We ran optB88-vdW//r2SCAN+rVV10 on RuO4 adsorbed on a full inhibitor layer of butyltrihydroxysilane (bound by Si(nBu)(OH)3 → SiC4H11O3* + ½ H2; 5.6 per nm²) on bare TiN(100) (1.78 nm² cell) (remark: not checked against measurements) and found that its molecular adsorption energy (negative if bound) is -0.63 eV. When the reaction [C6H6N]* + Si(NCO)4 → NCO* + [C6H6N]Si(NCO)3 at a full inhibitor layer of aniline (bound by aniline → C6H6N* + ½ H2; 5.4 per nm²) on bare Cu(111) (1.48 nm² cell, gas at 10 Pa) is calculated with transition-state theory on r2SCAN+rVV10 (remark: not checked against measurements; a higher saddle may lie on the way; a surface atom is drawn up, over an unknown barrier; an unconfirmed saddle; the separated products may be too high; with estimated vibrations), the log10 of the net rate per site in s⁻¹, ignoring competing reactions (150 °C) is -23.2, the log10 of the net rate per site in s⁻¹, ignoring competing reactions (250 °C) is -19.2 and the log10 of the net rate per site in s⁻¹, ignoring competing reactions (350 °C) is -16.4. We ran transition-state theory on r2SCAN+rVV10 on MoF6 adsorbed on a full inhibitor layer of aniline (bound by aniline → C6H6N* + ½ H2; 2.6 per nm²) on pristine Mo(110) (1.54 nm² supercell, gas pressure 10 Pa) (remark: not checked against measurements; each molecule is taken to wait as the bound ion; the adsorbed precursor is ionized, so this holds only at about one per cell; with estimated vibrations) and found that its log10 of the equilibrium fractional coverage by the intact molecule, ignoring reactions (400 °C) is 0.0. We ran transition-state theory on optB88-vdW//r2SCAN+rVV10 on the reaction MoCl5 → MoCl4* + Cl* at a full inhibitor layer of (3-aminopropyl)triethoxysilane (bound by APTES → SiC7H18NO2* + C2H5O*; 1.3 per nm²) on pristine W(110) (1.48 nm² supercell, gas pressure 10 Pa) (remark: not checked against measurements; from a constrained structure, not a true saddle; other bonds change too; the adsorbed precursor is ionized, so this holds only at about one per cell; the reference layer relaxed to a lower form; with estimated vibrations) and found that its log10 of the net rate per site in s⁻¹, ignoring competing reactions (250 °C) is 4.1, its log10 of the net rate per site in s⁻¹, ignoring competing reactions (400 °C) is 4.1 and its log10 of the net rate per site in s⁻¹, ignoring competing reactions (550 °C) is 4.0. We ran transition-state theory on optB88-vdW//r2SCAN+rVV10 (no better than guessing on published processes) on the initial uptake of RuO4 with no inhibitor on bare Ta(110) versus amorphous SiO2 with 4.1 OH per nm² (precursor at 10 Pa) (remark: r2SCAN+rVV10 missed its lab check on sticking probabilities; first steps on ideal surfaces, not a film's selectivity; one patch of a glass that a learned potential made; the limits are for a further step that takes 1 s or no time; the slab has a lower form; this approach missed its lab check on selectivity; uptake on Ta(110) may be too high) and found that its lower limit of log10 of the uptake rate on Ta(110) over that on SiO2 (150 °C) is 10.1, its lower limit of log10 of the uptake rate on Ta(110) over that on SiO2 (250 °C) is 9.0, its lower limit of log10 of the uptake rate on Ta(110) over that on SiO2 (350 °C) is 8.2, its upper limit of log10 of the uptake rate on Ta(110) over that on SiO2 (150 °C) is 22.2, its upper limit of log10 of the uptake rate on Ta(110) over that on SiO2 (250 °C) is 21.1 and its upper limit of log10 of the uptake rate on Ta(110) over that on SiO2 (350 °C) is 20.3. When the reaction Ta(NtBu)(NMe2)3 → C10H26N4Ta* + H* (by C-H scission; Ta(NtBu)(NMe2)3 = (tert-butylimido)tris(dimethylamido)tantalum) at a full inhibitor layer of butanethiol (bound by BuSH → C4H9S* + ½ H2; 5.7 per nm²) on pristine Ru(0001) (1.57 nm² supercell, gas pressure 10 Pa) is calculated with transition-state theory on r2SCAN+rVV10 (remark: not checked against measurements; a surface atom is drawn up, over an unknown barrier; from a constrained structure, not a true saddle; with estimated vibrations), the Arrhenius activation energy of the reaction from the adsorbed state (250 °C) is 5.19 eV, the log10 of the prefactor of the reaction from the adsorbed state in s⁻¹ (250 °C) is 8.8, the log10 of the rate constant of the reaction from the adsorbed state in s⁻¹ (250 °C) is -41.2 and the log10 of the reaction probability per collision (250 °C) is -54.8. When the reaction CCTBA → Co2(CO)5(C6H10)* + CO (CCTBA = dicobalt hexacarbonyl tert-butylacetylene) on a-Si3N4 with 4.3 NH2/nm² and 4.3 NH/nm² (1.16 nm² supercell, gas pressure 10 Pa) is calculated with transition-state theory on HSE06-D3(BJ)//r2SCAN+rVV10 (remark: r2SCAN+rVV10 missed its lab check on sticking probabilities; a lower, reacted state exists; its edge-sharing tetrahedra may be unusually reactive; its electronic state is in doubt; one patch of a glass that a learned potential made; the reference surface relaxed to a lower form; the slab has a lower form), the log10 of the reverse rate constant in s⁻¹ (250 °C) is 7.6 and the log10 of the reaction probability per collision (250 °C) is -7.6. When the reaction Ru(tmm)(CO)3 → C7H5O3Ru* + H* (by C-H scission; Ru(tmm)(CO)3 = tricarbonyl(trimethylenemethane)ruthenium) at a full inhibitor layer of aniline (bound by aniline → aniline*; 1.3 per nm²) on pristine Ir(111) (1.59 nm² supercell, gas pressure 10 Pa) is calculated with transition-state theory on optB88-vdW//r2SCAN+rVV10 (remark: not checked against measurements; other bonds change too; with estimated vibrations), the log10 of the reverse rate constant in s⁻¹ (250 °C) is 9.3 and the log10 of the reaction probability per collision (250 °C) is 0.0.